Calculated properties

Calculations on a surface Mo atom (bonded to 10 Mo, and to O and N of the adsorbate; level with the adsorbate-free surface's top heavy atom) beside intact adsorbed NO on clean (110) surface of molybdenum (adsorbate coverage of 0.89 per nm²) with r2SCAN+rVV10 yield a shortest bond length Mo-Mo of 2.66 Å, a longest bond length Mo-Mo of 3.29 Å, a bond length Mo-O (to the adsorbate) of 2.05 Å and a bond length Mo-N (to the adsorbate) of 2.21 Å.